Crystal & Case & Method & Remark & Result \\
\hline
gaseous BH2(NHMe) & name: (methylamino)borane & ωB97X-D3(BJ) & - & zero-point energy 2.099 eV \\
germanium & H interstitial (H_i), net magnetization 1 μB (q = 0), 0 μB (q = -1), metastable geometry for q = 0 & DD-r²SCAN & one charge is never the lowest (negative U); from an extrapolated curve; such values missed their lab check & relaxation energy (charge 0, from the geometry of charge -1) 0.10 eV; Huang Rhys factor (charge 0, from the geometry of charge -1) 7.6 \\
gaseous Al(CH3CH(CH2)CH3)2(CH2CHCH2) & 10 Pa in a N2 background of 100 Pa & unimolecular rate theory on CCSD(T)//PBE0-D3(BJ) & the same calculation in ωB97M-V missed its lab check on main-group rates & log10 of an upper bound on the total one-step unimolecular decomposition rate in s⁻¹ (100 °C) -2.7; log10 of an upper bound on the total one-step unimolecular decomposition rate in s⁻¹ (200 °C) 0.7; log10 of an upper bound on the total one-step unimolecular decomposition rate in s⁻¹ (300 °C) 2.9; log10 of an upper bound on the total one-step unimolecular decomposition rate in s⁻¹ (400 °C) 4.5; temperature at which an upper bound on the total one-step unimolecular decomposition rate reaches 0.01 s⁻¹ 115 °C \\
a-InGaZnO (In:Ga:Zn = 4:2:3) & O atom (bonded to 2 In and 2 Zn at 1.89 to 2.16 Å), no defects, quench #4 & LAK on r²SCAN geometries & such values missed their lab check; a learned potential made the glass & quadrupole coupling C_Q of ¹⁷O -2.18 MHz \\
low-density non-crystalline InGaZnO4 (mass density 5.53 g/cm³) & O atom (bonded to 1 Ga and 3 Zn; 3.04 Å from the defect) at interstitial H (charge +1; as a hydroxyl; nearest metals Zn at 2.4 Å, Zn at 2.5 Å, Zn at 2.7 Å, In at 3.1 Å and Ga at 3.4 Å) & DFT (r2SCAN) & not checked against measurements; a learned potential made the glass; includes a lasting rearrangement of the glass; without the cell's charged background, about 0.2 eV higher per unit of positive charge; with the core hole its sign may differ & initial-state O 1s binding-energy shift (relative to its element's mean in the defect-free film) 0.21 eV; initial-state O 1s binding-energy shift (relative to the same atom without the defect) -0.28 eV \\
a-InGaZnO (In:Ga:Zn = 1:1:4) & O atom (of a hydroxyl; neighbours Ga at 1.92 Å (which has 4 O), Zn at 2.09 Å (4 O), Zn at 2.14 Å (4 O); H at 1.004 Å; 1.0 Å from the defect) at interstitial H (charge +1; as a hydroxyl; nearest metals Ga at 2.5 Å, Zn at 2.5 Å, Zn at 2.5 Å, Zn at 2.6 Å and Zn at 2.9 Å) & r²SCAN with half a core hole & such values missed their lab check; a learned potential made the glass & shift of the onset of the O K-edge absorption (relative to the same atom without the defect) 1.97 eV; shift of the centroid of the O K-edge absorption (relative to the same atom without the defect) 1.20 eV \\
CHOH adsorbed on Mo(321) & - & RPBE//rev-vdW-DF2 & the same calculation in rev-vdW-DF2 missed its lab check & formation energy (against CH4(g), H2O(g) and H2(g)) 1.73 eV \\
bulk Si (Fd-3m) containing Te_Si defects at a site fraction of 1.85% (9.2×10²⁰ cm⁻³) & non-SOC calculation, ordered array of neutral impurities, host at its undoped r2SCAN lattice constants & TASK on r²SCAN geometries & the same calculation in HSE06 missed its lab check & calculated change in the band gap (undoped host with as many electrons in jellium) -0.041 eV; optical effective mass (undoped host with as many electrons in jellium) 0.359 m_e; unscreened plasma energy (undoped host with as many electrons in jellium) 2.65 eV \\
bare Si(100), with buckled dimers (p(2×2)) & one impact of a neutral 5 eV H atom, incident along the normal, on a line that passes 1.79 Å from Si at the top and 0.84 Å from Si 1.4 Å below the top, slab at 0 K, at the moment of the greatest force on the projectile & r²SCAN molecular dynamics & the slab is thin for this impact; one trajectory, not a mean & depth of the projectile (below the host's highest atom, negative above it) 4.89 Å \\
a-Ga-Zn-O (cation ratio Ga:Zn = 1:2) & Ga atom (bonded to 4 O; 3.76 Å from the defect) at an O vacancy holding one H (charge -1; as H on metal; the missing O was bonded to 2 Ga and 1 Zn; nearest metals Ga at 1.6 Å, Ga at 1.7 Å, Zn at 2.1 Å, Zn at 2.6 Å and Zn at 3.5 Å) & HSE06 on r²SCAN geometries & such values missed their lab check; a learned potential made the glass; metals trap two of the electrons, and in HSE06 such forms are almost never as stable as charge +1; the sign means little, as η is near 1 & quadrupole coupling C_Q of ⁷¹Ga 17.4 MHz \\
WCl2Br3⁻(g) → WCl2Br2⁻(g) + Br(g) & - & ωB97M-V//ωB97X-D3(BJ) & not checked against measurements; far from the other functionals & dissociation energy at 0 K 3.18 eV \\
charge-compensated Ba-doped HfO2, space group Pbcn (No. 60), 3.12% cation-site doping, 1.56% of O sites vacant & εxx = εyy = +3% referred to the polar phase's (111) plane, this phase's own lowest-energy orientation, one SQS realization, Hf31BaO63 & DFT (r2SCAN) & not checked against measurements & shortest edge of the pseudocubic cell 5.044 Å; middle edge of the pseudocubic cell 5.217 Å; longest edge of the pseudocubic cell 5.582 Å \\